NiAl (Pm-3m), Ag on Ni's site by r2SCAN (remark: not checked against measurements) -> relative formation energy of Ag (most stable site = 0) under extreme Ni-rich conditions, at which a native defect forms at no energy cost 1.14 eV, relative formation energy of Ag (most stable site = 0) under extreme Al-rich conditions, at which a native defect forms at no energy cost 0.00 eV, ΔE_f relative to the most stable Ag site (midpoint chemical potentials) 0.11 eV